Calculated properties

Cs2RbTlCl4 (I4/mmm)
functional: HSE06
remark: doubtful: it includes the strain energy of another functional's geometry
energy of mixing from Rb3TlCl4 and Cs3TlCl4 in the I4/mmm structure: 9.752 meV/atom